Crystal & Symmetry & Case & Functional & Remark & Result \\
\hline
carbon (C) & Fd-3m, No. 227 & Hg_{C}, overall spin moment 2 μB when the defect charge is 0, 1 μB when it is -1 & DD-r2SCAN & the spin is unsure & transition level above valence band (0/-1) 2.93 eV; transition level below conduction band (0/-1) 2.66 eV \\
nickel monosilicide (NiSi) & Pnma, No. 62 & off-center H on Ni's site & r²SCAN & - & relaxation volume (192-site supercell) -1.4 Å³; distance from the defect atom to the nearest Ni atom 1.55 Å; displacement of the H defect atom from the center of its site 1.17 Å; Bader charge of the H defect atom -0.42 e \\
anatase phase of TiO2 & - & (001)-oriented film under -3% biaxial strain, space group I41/amd, axes of the ideal anatase cell with a ≤ b, single domain, 0 K, constant strain & r2SCAN+rVV10 with PBEsol's Born charges and ε∞ & this method missed its lab check & permittivity between fields of ±1 MV/cm (normal to the film) 26.6; polarization induced by 1 MV/cm (normal to the film) 2.26 μC/cm²; energy density stored at 1 MV/cm (normal to the film) 1.10 J/cm³ \\
Si(001) 2×1 surface with the first layer replaced by Ge, without co-adsorbates & - & reaction SiH2CH3* → SiH2* + CH3* (decomposition of an adsorbed fragment; the group's CH3 moves to a surface Ge atom that is two bonds from its site, and its Si atom bonds to a surface Ge atom that is two bonds from its site) at the two atoms of one dimer (Ge-SiH2CH3 and Ge-H), lateral cell area of 2.36 nm² & RPBE//r2SCAN+rVV10 & not checked against measurements; a state with two lone dangling bonds may have a lower, spin-polarized form & reaction energy 0.57 eV \\
β-Ga2O3 & C2/m & interstitial N, net spin 1 μB at charge +2 and 2 μB at charge +1, in a metastable form at charge +2 & HSE06 & such values missed their lab check & emission width at 0 K (electron capture at charge +2) 0.50 eV \\
α-quartz silicon(IV) oxide & - & Se_{O}, charge -1, spin 1/2, about C1 symmetry, nucleus: O with 2 Si at 1.60 to 1.62 Å, 4.09 Å from the atom with the most spin & HSE06 & this charge is never the stable one & principal ¹⁷O hyperfine value (smallest in size) -6.52 MHz; principal ¹⁷O hyperfine value (middle in size) -6.65 MHz; principal ¹⁷O hyperfine value (largest in size) -8.31 MHz; core-polarization part of the isotropic ¹⁷O hyperfine coupling 0.24 MHz \\
amorphous Si3N4 bearing 4.3 NH2 groups and 4.3 NH groups per square nanometer & - & surface N atom (bonded to 3 H and Si; donating an H bond to N; 0.8 Å below the adsorbate-free surface's top heavy atom) beside intact adsorbed SiCl4, coverage 0.86 × 10¹⁴ cm⁻² & r2SCAN on r2SCAN+rVV10 geometries & one small patch, and a learned potential made the glass; the surface is metastable, as it has a lower form; a bond of the surface opens & Bader charge of N (ground state) -1.54 e; Bader charge of N (with the core hole, counting its charge) -1.42 e \\
disilicon dinitride oxide (Si2ON2) & Cmc2_1, No. 36 & Y_{Si} & DD-RSH-CAM & this method missed its lab check on levels & zero phonon line (electron capture at charge 0) 5.98 eV; relaxation energy (electron capture at charge 0) 1.49 eV; mean phonon energy (electron capture at charge 0) 82 meV; classical barrier to nonradiative capture (electron capture at charge 0) 3.40 eV; emission peak if radiative (electron capture at charge 0) 4.50 eV; emission width at 300 K (electron capture at charge 0) 0.86 eV \\
gaseous CoBr3⁻ & - & anion of: cobalt tribromide & ωB97M-V//ωB97X-D3(BJ) & - & ground-state spin multiplicity 4 \\
amorphous InGaZnO4 of low density (4.75 g/cm³) & - & Zn atom (bonded to 4 O; 3.35 Å from the defect) at interstitial H (charge -1; as H on metal; nearest metals Ga at 1.6 Å, Ga at 2.0 Å, Ga at 2.8 Å, Zn at 3.3 Å and In at 3.4 Å) & HSE06 on r2SCAN geometries & such values missed their lab check; a learned potential made the glass; usually not the lowest form at this charge & quadrupole coupling C_Q of ⁶⁷Zn -19.3 MHz \\
ordered Hf0.5Zr0.5O2 & P2_1, No. 4 & Cu_{Hf}, chemically ordered alloy & DD-RSH-CAM & a further charge may be stable; the carriers may be the host's own; a charge may not be stable; this method missed its lab check & highest stable charge 3 e \\
the reaction RhF6(g) + 3/4 Si2H6(g) → Rh(s) + 3/2 SiF4(g) + 9/4 H2(g) & - & - & ωB97M(2) with measured sublimation enthalpies & the same calculation in ωB97M-V missed its lab check & reaction enthalpy at 298 K -17.90 eV \\
*Al(CH3CH(CH2)CH3)3 + *CuI → *Al(CH3CH(CH2)CH3)3I + *Cu over θ-CuAl2(001) (Al-terminated) & - & - & RPBE//rev-vdW-DF2 & this method puts whole depositions too far uphill; the surface itself rearranges & reaction energy (each species adsorbed separately) 0.31 eV \\
trigonal tellurium & - & Cr_{i}, chemical potentials referenced to the elemental phases & r2SCAN+rVV10 with HSE06 band edges & an unsure finite-size correction; a lower state may be missing; not checked against measurements & formation energy with Fermi level in mid gap 0.61 eV; most stable charge with Fermi level in mid gap 1 e \\
gaseous ZnCpEt & - & name: (cyclopentadienyl)(ethyl)zinc & ωB97M-V//ωB97X-D3(BJ) & - & C 2p share of the orbital emptied by vertical ionization 95 %; root-mean-square radius of the orbital emptied by vertical ionization 1.7 Å \\
reaction SiFBr2(g) → SiBr2(g) + F(g) & - & - & r2SCAN-D4//ωB97X-D3(BJ) & not checked against measurements & bond dissociation energy at 0 K 4.87 eV \\